Calculations on As1 Ga5 N1 P3 (Imm2, orthorhombic) with GFN1-xTB (tight binding) yield a θD from the mean sound velocity of 357.5 K. Calculations on Al2 Ga3 In1 N6 (Cm, monoclinic) with PET-OMAD-S (machine-learned potential) yield a θD from the mean sound velocity of 603.8 K. With GGA-PBE, we obtain for Mg2 Se3 Sn1 (P-3m1, trigonal) a θD from the mean sound velocity of 297.7 K. With DFT-LDA, we obtain for As2 Ni1 (C2/c, monoclinic) a θD from the mean sound velocity of 363.5 K. Calculations on Al1 As3 In2 (I-4m2, tetragonal) with GGA-PBEsol yield a θD from the mean sound velocity of 272.7 K. Calculations on L12 PdNi3 (Pm-3m, cubic) with GGA-PBE yield a θD from the mean sound velocity of 422.5 K. Calculations on As1 Nb1 P3 W1 (Cm, monoclinic) with GGA-PBEsol yield a θD from the mean sound velocity of 489.0 K. Calculations on Hf3Nb3C2N4 (Cm) with PET-OMat-S (machine-learned potential) yield a θD from the mean sound velocity of 540.0 K. Calculations on Mo1 Ru2 Ti1 (P4/mmm, tetragonal) with GGA-PBE yield a θD from the mean sound velocity of 443.1 K. With r²SCAN, we obtain for Al1 As1 In2 P2 (P3m1, trigonal) a θD from the mean sound velocity of 327.5 K. Calculations on N2 O1 Zr2 (I4/mmm, tetragonal) with r²SCAN yield a θD from the mean sound velocity of 400.3 K. Calculations on C1 Ge1 Si10 (Cm, monoclinic) with PET-OMat-S (machine-learned potential) yield a θD from the mean sound velocity of 571.1 K. Calculations on Os (P6_3/mmc, hexagonal) with GGA-PBEsol yield a θD from the mean sound velocity of 485.4 K. In the lab, it shows a Debye temperature of 500 K (hexagonal). With GGA-PBEsol, we obtain for In1 Li1 Te2 (Fd-3m, cubic) a θD from the mean sound velocity of 208.6 K. Calculations on SiGe (Imm2) with Tersoff (force field) yield a θD from the mean sound velocity of 449.7 K. With DFT-LDA, we obtain for RhIr3O8 (Cmmm) a θD from the mean sound velocity of 477.4 K. With DFT-LDA, we obtain for α-GaN a θD from the mean sound velocity of 622.3 K. Experimentally, it has a Debye temperature of 600 K (298 K). With GGA-PBE, we obtain for Al1 Co1 Nb1 Ru1 (P4mm, tetragonal) a θD from the mean sound velocity of 420.4 K. Calculations on Mg (C2/m) with GGA-PBE yield a θD from the mean sound velocity of 400.9 K. In the lab, Mg (phase not stated) shows a Debye temperature of 400 K (limit as T approaches 0 K). With GGA-PBE, we obtain for Mn1 S2 Zn1 (Cm, monoclinic) a θD from the mean sound velocity of 308.3 K. Calculations on B1 C1 Zr2 (P4/mmm, tetragonal) (at the lattice parameters of Zr2CN) with GGA-PBEsol yield a θD from the mean sound velocity of 675.6 K. With GGA-PBE, we obtain for half-Heusler DyPtBi a θD from the mean sound velocity of 177.8 K. With GGA-PBE, we obtain for Hg1 Mg5 Se2 Te4 (P3m1, trigonal) a θD from the mean sound velocity of 184.0 K. With GGA-PBE, we obtain for Cd2 Mg2 Se1 Te3 (R3m, rhombohedral) a θD from the mean sound velocity of 176.1 K. Calculations on 6H-SiC with revPBE yield a θD from the mean sound velocity of 1150 K. Experiment gives it a Debye temperature of 1200 K (6H, 300 K). With PET-MAD-S 1.6+D3(BJ) (machine-learned potential), we obtain for Al6PAs3Sb2 (Pmm2) a θD from the mean sound velocity of 358.5 K. Calculations on Bi1 Li2 Nb1 O6 (R-3, rhombohedral) with r²SCAN yield a θD from the mean sound velocity of 548.9 K. Calculations on Ce3 Hf1 O8 (C2/m, monoclinic) with GGA-PBEsol yield a θD from the mean sound velocity of 467.2 K. Calculations on Ag1 Ni1 (P-6m2, hexagonal) with revPBE yield a θD from the mean sound velocity of 295.9 K. Calculations on C2 Nb1 Ta1 (P-3m1, trigonal) with GGA-PBE yield a θD from the mean sound velocity of 578.1 K. Calculations on fcc Ti with MEAM (force field) yield a θD from the mean sound velocity of 390.4 K. In experiments on Ti (α, P63/mmc), the Debye temperature is 420 K (calorimetric). With GGA-PBE, we obtain for Ni (Fm-3m, cubic) a θD from the mean sound velocity of 484.5 K. Experimentally, it has a Debye temperature of 450 K (calorimetric, low-temperature limit).